RbLiHfF6 (space group P-31c)
functional: HSE06
calculated bandgap: 9.51 eV

C10H6O4 (space group P21/c)
functional: r²SCAN+rVV10
minimum C–H interatomic distance: 1.08 Å
minimum C–O interatomic distance: 1.23 Å
shortest C–C distance: 1.35 Å

CH6GeI3N3 (space group P21/c)
functional: HSE06
calculated bandgap: 3.24 eV

Y3NiZn2 (space group Pnma)
functional: r2SCAN
4d orbital population per Y atom (occupied states): 2.4
centroid of the occupied Y 4d PDOS (E_F = 0): -1.62 eV
3d orbital population per Ni atom (occupied states): 8.9
centroid of the occupied Ni 3d PDOS (E_F = 0): -1.95 eV
3d orbital population per Zn atom (occupied states): 9.9
centroid of the occupied Zn 3d PDOS (E_F = 0): -7.22 eV

Y3ScTe6 (space group R-3)
functional: r²SCAN+rVV10
splitting of the top two valence bands: 0.00 eV

NaAgGa2S4 (space group I-4)
functional: r2SCAN
energy above the hull (EAH): 11 meV/atom
cohesive energy E_c: 3.55 eV per atom
density ρ: 3.72 g/cm³

Ca2Pt3Zn4In (space group P-4m2)
functional: r2SCAN
bandgap calculated with spin–orbit coupling (SOC): 0.00 eV

In3Sn2 (space group R-3m)
functional: r2SCAN
reflectivity (450 nm): 88 %
reflectivity (550 nm): 88 %
reflectivity (633 nm): 88 %
reflectivity (650 nm): 87 %

La2Pd4Zn3 (space group Cmce)
functional: r2SCAN
V/N: 18.9 Å^3/atom

aluminum monoxycarbide (space group Pna21)
functional: r2SCAN
3p orbital population per Al atom (occupied states): 1.2
centroid of the occupied Al 3p PDOS (E_VBM = 0): -5.47 eV
2p orbital population per C atom (occupied states): 4.0
centroid of the occupied C 2p PDOS (E_VBM = 0): -1.65 eV
2p orbital population per O atom (occupied states): 5.1
centroid of the occupied O 2p PDOS (E_VBM = 0): -5.89 eV

C5H10N3O4P (space group P-1)
functional: r²SCAN+rVV10
minimum H–O interatomic distance: 1.01 Å
minimum H–N interatomic distance: 1.02 Å
minimum C–H interatomic distance: 1.08 Å
minimum C–N interatomic distance: 1.32 Å
minimum P–O interatomic distance: 1.51 Å

Zr3Ni6Si5 (space group Pmmn)
functional: r2SCAN
average Bader volume of Zr: 13.0 Å³
average Bader volume of Ni: 12.9 Å³
average Bader volume of Si: 14.4 Å³

Pt2RhSe6 (space group C2/m)
functional: r²SCAN+rVV10
DOS at E_F with SOC: 0.20 per eV per atom

LaY2Cu4Ge4 (space group Immm)
functional: r2SCAN
reflectivity (450 nm): 48 %
reflectivity (550 nm): 47 %
reflectivity (633 nm): 46 %
reflectivity (650 nm): 46 %

Li4Mn3Fe(BO3)4 (space group P1)
functional: r²SCAN+U
energy above the hull (EAH): 3 meV/atom
density ρ: 3.36 g/cm³

Ba3SrTe4 (space group Cmmm)
functional: r²SCAN+rVV10
EFG tensor eigenvalue V_zz for Sr: 0.27 ×10²¹ V/m²
Sr quadrupolar asymmetry parameter η_Q: 0.54
magnitude of the Sr quadrupole coupling constant: 2.00 MHz
highest-frequency Sr NQR line: 0.324 MHz